First-principles data

Q: What does PBEsol give for AsCe (Fm-3m)?
A: The lattice constant a is 5.879 Å.
Experimentally, it has a = 6.07 Å (rock salt).

Task: estimate the PBEsol result for GaMgN (P4/nmm).
Answer: lattice constant a 3.167 Å and lattice constant c 7.451 Å